Calculated properties

Calculations on an H atom (neighbours Zn at 1.57 Å (which has 3 O), Zn at 1.88 Å (4 O); nearest O at 2.35 and 2.83 Å) at interstitial H (charge -1; as H on metal; nearest metals Zn at 1.6 Å, Zn at 1.9 Å, Zn at 2.7 Å, Ga at 2.9 Å and Zn at 3.3 Å) in amorphous In-Ga-Zn oxide (In:Ga:Zn = 1:3:6) with HSE06 on r²SCAN geometries (remark: such values missed their lab check, which had only other elements; a learned potential made the glass; usually not the lowest form at this charge; includes a lasting rearrangement of the glass) yield a ²H quadrupole coupling constant C_Q of 0.066 MHz and a quadrupole asymmetry parameter η of 0.34.
Calculations on TMCS on bare Ru(10-10) (molecularly adsorbed at 1.09 per nm²) with vdW-DF2 (remark: at best metastable, as a reacted form is lower in r2SCAN+rVV10) yield a min. d(Cl–Ru), adsorbate Cl to surface Ru of 2.71 Å.
Calculations on the aqueous cleavage of the Si-Si bond of SiH(SiH3)2-SiH3 (a cluster model of silicon) by HF2⁻ (no further explicit waters, etchant at 1 mol/L, an alternative to the lowest path found, associative path) with ωB97M-V/SMD//B3LYP-D4 (remark: this method missed its lab check; with so few waters the barrier may be far off) yield a largest free energy barrier at 25 °C measured from the reactants or any preceding minimum of 88.5 kJ mol⁻¹.
With r²SCAN+rVV10, we obtain for the reaction Se-Se + H2 → Se-H + H-Se of one molecule with one Se-Se bond in a-GeSe2 (at one 2.41 Å bond picked for a low transition state, with the attacked Se bonded to 1 Ge and 1 Se, and the leaving Se to 1 Se and 1 Ge at an angle of 96° to the bond, at the transition state) (remark: a learned potential made the glass) a Bader atomic charge Q of the attacked selenium centre of -0.46 e, an atoms-in-molecules (AIM) net charge of the leaving selenium of -0.29 e, an AIM charge on the attacking hydrogen atom from the reactant molecule of 0.08 e and a transferred-H Bader charge of -0.09 e.
Calculations on an ordered monolayer of the carboxylic acid C12H22O2 (R-COOH → RCOO* + ½ H2, R = undec-10-enyl) on bare (111)-oriented iridium surface (molecules packed at 3.93 per nm², 1 to a cell) with r²SCAN+rVV10 on rev-vdW-DF2 geometries (remark: not checked against measurements) yield a substrate workfunction (WF) before SAM deposition of 5.63 eV.
Calculations on the reaction NH3(g) → NH2* + H* (dissociative adsorption) at the two atoms of the upper terrace's last dimer (bare Si and bare Si) on rebonded SB steps on clean Si(001)-(2×1) (lateral cell area of 4.73 nm²) with RPBE//r²SCAN+rVV10 (remark: not checked against measurements; the steps were kept buckled, though a level form with spins is lower in some methods) yield a binding energy before reaction (negative if bound) of -1.08 eV and an overall reaction energy, from the separated reactants to the product of -1.66 eV.
With r²SCAN+rVV10, we obtain for a free-standing (001) film of 10 cation layers cut from α-PbO2-type (Pbcn) GeO2 (indexed on a 4.3 × 5.3 × 4.8 Å cell, bare) (remark: not checked against measurements) an average metal–oxygen bond distance for surface O bonded to 3 cations of 1.91 Å and a ⟨q_Bader⟩ of surface O_3c of -1.27 e.
Calculations on a Cl interstitial defect in ordered Ga0.25Al0.75P [No. 215] (ordered structure, atoms exchanged with the bulk elements) with rev-vdW-DF2 with HSE06 band edges (remark: a lower state may be missing; not checked against measurements) yield a formation energy ΔEf with the Fermi level at the center of the bandgap of 1.96 eV and a defect charge state q (EF at midgap) of 1 e.
With HISS, we obtain for nitrogen vacancy near the SiO2/GaN(1-100) interface (6.2 Å into the GaN from interface 1, at a site bonded to 4 Ga, Fermi level at the VBM of GaN, against N2 molecules) (remark: one site in one model; not checked against measurements) a ΔHf (q = +3) of -0.51 eV, a ΔHf (q = +2) of 0.32 eV, a ΔHf (q = +1) of 1.10 eV, a ΔHf (q = 0) of 4.53 eV and a ΔHf (q = -1) of 8.10 eV.
Calculations on the Zn-O cleavage step in wet etching of In, Ga, Zn or Sn oxide (e.g. IGZO or ITO) with aqueous HCl (cluster model Zn(OH)(H2O)2-OSn(OH)3) (reactants plus 3 explicit H2O, preformed etchant complex conc. 1 M, incoming group attaches to the metal first) with ωB97M-V/SMD//B3LYP-D4 (remark: this method missed its lab check; the metal has fewer neighbors than in many solids, so may react far more easily than its film; the metal may hold too few waters; ωB97M-V's barriers on metals are below measured ones; forms with a further bridge, which can be much lower, were left out) yield a largest free energy barrier at 25 °C measured from the reactants or any preceding minimum of 30.1 kJ mol⁻¹ and a base-10 logarithm of the per-bond Eyring rate in s⁻¹ at 25 °C and a pre-associated etchant concentration of 1 mol L⁻¹ of 7.5.
With optB86b-vdW on r²SCAN geometries, we obtain for a K atom occupying an Al lattice site in ScAl [No. 221] (chemical-potential range limited by precipitation of the pure elements or by vacancies forming spontaneously, without other compounds as competing phases) (remark: not checked against measurements) a K impurity formation energy in the Sc-rich limit, referenced to bulk K of 3.23 eV and a K impurity formation energy in the Al-rich limit, referenced to bulk K of 4.18 eV.
With DD-PBE0 on HSE06 geometries, we obtain for Be on C's site in 4H-SiC [P63mc] (4H polytype, charge +1, spin 3/2, on the quasi-cubic site of C, about C3v symmetry, nucleus: Si with 4 C at 1.87 to 1.90 Å, 4.76 Å from the atom with the most spin, mean of 3 alike) (remark: this charge is never the stable one; the isotropic part lacks core polarization) an isotropic hyperfine constant a(²⁹Si) of -4.90 MHz and an A_dip(²⁹Si) (A∥ = A_iso + 2A_dip) of -1.14 MHz.
Calculations on an O atom (bonded to P and In of the surface) of reacted RuO4 (split into O3Ru (on In and P) and O (on In and P)) on bare InP (110) substrate (surface coverage 0.68 nm⁻²) with r²SCAN ΔSCF on r²SCAN+rVV10 geometries (remark: its lab check passed, but had no case like this; other products may be lower) yield an O 1s binding energy (referenced to the vacuum level of the adsorbate-free surface, calibrated to one measured line) of 536.24 eV.
With PBEsol (partly with r²SCAN force constants) + T-matrix and Boltzmann transport, we obtain for a Na atom occupying an In lattice site in IGZO [No. 160] (ordered approximant, 1×10²⁶ neutral defects/m³) (remark: the same calculation in r2SCAN missed its lab check; the real, disordered material conducts heat much less well) a κ_lat perpendicular to c at 300 K of 16.5 W/(m K) and a c-axis lattice thermal conductivity κL at 300 K of 12.3 W/(m K).
Calculations on (Mg,Nb)-codoped HfO2 in the non-polar Pbcn phase, with Mg on 3.12% and Nb on 6.25% of cation sites (cell and ions relaxed to zero stress, single Hf29Nb2MgO64 SQS cell) with LDA (remark: not checked against measurements) yield a pseudocubic short-axis length of 4.868 Å, an intermediate-length cell edge in the pseudocubic setting of 5.134 Å and a largest of the three pseudocubic cell lengths of 5.636 Å.
Calculations on the abstraction CoH(PF3)4(g) + H(g) → Co(PF3)4(g) + H2(g) with ωB97X-D3(BJ) yield a Co–H interatomic distance for the bond that reacts in the first reactant of 1.48 Å, a Mayer bond order of the reacting Co-H bond in the first reactant of 0.64 and a q_Hirshfeld(Co) in the first reactant of -0.29 e.